Simulation summary

Formula; Case; Functional; Remark; Result
wet etching of the Si-O bond of SiF3-OAl(OH)3⁻ by OH⁻ (cluster model of a silicate of Al); 3 extra explicit H2O, [etchant] = 1 M, associative pathway; ωB97M-V/C-PCM//B3LYP-D4; "this method missed its lab check; the change with temperature is unreliable; continuum solvation is poor at so high a charge; the metal has fewer neighbors than in many solids, so may react far more easily than its film; the metal may hold too few waters; forms with a further bridge, which can be much lower, were left out"; log10 of the Eyring rate per bond in s⁻¹ (80 °C, 1 mol/L of etchant) 2.9
the aqueous cleavage of the Si-N bond of Si(CH3)(NH2)2-NHSiH3 (a cluster model of SiCN) by H3PO4 with H3O⁺; 3 further explicit waters, etchant at 1 mol/L, its parts already together, associative path; PBE0-D3(BJ)/SMD//B3LYP-D4; "this method missed its lab check; the change with temperature is unreliable; probably overstates the barrier, as another protonated group would leave first; ωB97M-V's Si-N barriers are far below those from measured etch rates"; "log10 of the Eyring rate per bond in s⁻¹ (80 °C, 1 mol/L of preassociated etchant) 6.5; log10 of the Eyring rate per bond in s⁻¹ (160 °C, 1 mol/L of preassociated etchant) 7.7"